{"compound": "ordered ZnS0.5Se0.5", "space_group": "P3m1", "system": "-1.2% biaxial strain in the (0001) plane", "method": "r2SCAN", "volume [Å³ per atom]": 20.7}
{"compound": "ZrSn3Te8", "space_group": "R-3m", "method": "PET-OMAD-S (machine-learned potential)", "remark": "without LO-TO splitting", "highest zone-center phonon [cm⁻¹]": 182}
{"compound": "TiMo2SnSe8", "space_group": "C2/m", "system": "-3% uniaxial strain along [001]", "method": "r2SCAN+SOC", "density of states within about 0.4 eV of the Fermi level [states/eV per atom]": 0.476}
{"compound": "W3TaSi8", "space_group": "Immm", "method": "PET-OMat-S (machine-learned potential)", "lowest optical phonon at the zone centre (negative if imaginary) [cm⁻¹]": 142.6}